Computed values

| formula | symmetry | functional | remark | formation energy [eV per atom] |
|---|---|---|---|---|
| ReMoNb2S8 | Pmm2, No. 25 | TPSS | doubtful: it includes the strain energy of another functional's geometry | -0.90 |
| Cu5Li3O4 | C2, No. 5 | PBEsol+D3(BJ) | doubtful: it includes the strain energy of another functional's geometry | -0.81 |
| ThCr2Si2-type SrPd2Sb2 | I4/mmm | DFT (r2SCAN) | - | -0.82 |
| Pb4C3Ge | Amm2, No. 38 | WC | doubtful: it includes the strain energy of another functional's geometry | 1.29 |